crystal; symmetry; case; method; remark; result
cubic KNbO3; Pm-3m, No. 221; ε_[001] = +1%, uniaxial; HSE; doubtful: two programs disagree under PBEsol; extinction coefficient at 193 nm 1.250
hexagonal BaRhO3; P63/mmc, No. 194; -; MS-B86bl; doubtful; extinction coefficient at 193 nm 1.132
orthorhombic MgVO3; Cmcm, No. 63; -3% equibiaxial strain in (010); r²SCAN; doubtful: two programs disagree under PBEsol; extinction coefficient at 193 nm 1.017
tetragonal ordered Sr0.5Ca0.5S2; P4/nbm, No. 125; -; GGA-PBEsol; -; extinction coefficient at 193 nm 1.580
orthorhombic B6NP5; Pmm2, No. 25; -; GGA-PBEsol; -; extinction coefficient at 193 nm 3.508
tetragonal Ir2HgGa; P42/mmc, No. 131; -; r²SCAN; -; extinction coefficient at 193 nm 2.286
rhombohedral BiAlBr6; R-3, No. 148; -; r²SCAN; doubtful: two programs disagree under PBEsol; extinction coefficient at 193 nm 0.665
orthorhombic ordered Mg0.4Cd0.4Zn0.2Se; Imm2, No. 44; -; GGA-PBEsol; -; extinction coefficient at 193 nm 1.615
double perovskite Sr2AlTaO6; Fm-3m, No. 225; -; GGA-PBEsol; doubtful: two programs disagree under PBEsol; extinction coefficient at 193 nm 0.652
Cs4Ag2PBi; Amm2; -; GGA-PBEsol; -; extinction coefficient at 193 nm 0.978
trigonal SrHfSb2O8; P-3m1, No. 164; -; GGA-PBEsol; -; extinction coefficient at 193 nm 0.857
hexagonal NaAs4N3O6; P6/mmm, No. 191; -; SOGGA; -; "extinction coefficient at 193 nm 1.371; long-wavelength refractive index (mean over directions) 1.896; birefringence (extraordinary less ordinary index) -0.165"